[r²SCAN+D3(BJ)] monoclinic InGa5Sb6 in P2, #3, Ti atom occupying a Ga lattice site (site 2 of 3), substitution level 1/10: total magnetic moment per cell = 1 μ_B, maximum spin magnetic moment on a single atom = 0.924 μ_B
[mBJ] rhombohedral CsBiSe2 in R-3m, #166, Pb atom occupying a Bi lattice site, substitution level 1/7: total magnetic moment per cell = 1 μ_B, maximum spin magnetic moment on a single atom = 0.102 μ_B
[GGA-PBEsol] monoclinic MgMnCo3O8 in C2, #5, neutral Mn self-interstitial, 26-atom supercell: total magnetic moment per cell = 11 μ_B, maximum spin magnetic moment on a single atom = 3.540 μ_B
[GGA-PBEsol] β-Y2Si2O7 in C2/m, #12, Ag atom occupying an Y lattice site, substitution level 1/6: total magnetic moment per cell = 2 μ_B, maximum spin magnetic moment on a single atom = 0.755 μ_B
[OFR2] A-type Y2O3 in P-3m1, H substituting for O (6-fold site), 3.7% H: total magnetic moment per cell = 1 μ_B, maximum spin magnetic moment on a single atom = 0.090 μ_B
[r²SCAN] Tl2MnGeCl6 in R-3, neutral Ge-on-Tl antisite, 30-atom cell (remark: not the ground state): total magnetic moment per cell = 16 μ_B, maximum spin magnetic moment on a single atom = 4.519 μ_B
[GGA-PBEsol] trigonal In3GaP3As in P3m1, #156, neutral missing As atom, 32-atom supercell (remark: doubtful): total magnetic moment per cell = 0.334 μ_B, maximum spin magnetic moment on a single atom = 0.035 μ_B
[GGA-PBEsol] GdTaO4 in P2/c, Ti substituting for Ta, 12.5% Ti: total magnetic moment per cell = 55 μ_B, maximum spin magnetic moment on a single atom = 6.858 μ_B
[AM05] LiI in Fm-3m, Se substituting for I, 1 in 27: total magnetic moment per cell = 0.998 μ_B, maximum spin magnetic moment on a single atom = 0.287 μ_B
[GGA-PBEsol] rhombohedral Ta2RuNiSi2 in R3m, #160, neutral missing Ta atom (next to 1 Ni and 3 Ru), 24-atom supercell (remark: doubtful: the moment doesn't fit the electron count, so bands are partly filled on this k-mesh): total magnetic moment per cell = 0.765 μ_B, maximum spin magnetic moment on a single atom = 0.117 μ_B
[GAM] trigonal RbCdCrCl6 in P312, #149, Mn atom occupying a Cr lattice site, substitution level 1/6: total magnetic moment per cell = 19 μ_B, maximum spin magnetic moment on a single atom = 3.941 μ_B
[GGA-PBEsol] tetragonal Rh3Pt5 in I4/mmm, #139, Ni atom occupying a Pt lattice site (next to 6 Pt and 6 Rh), substitution level 1/20 (remark: doubtful): total magnetic moment per cell = 1.667 μ_B